crystal & symmetry & method & transverse acoustic velocity v_T in polycrystalline form [km/s] & Debye temperature Θ_D from the average sound velocity [K] \\
\hline
Li2InGaSe2Te2 & P1, triclinic & PET-OMAD-S+D3(BJ) (machine-learned potential) & 1.589 & 179.4 \\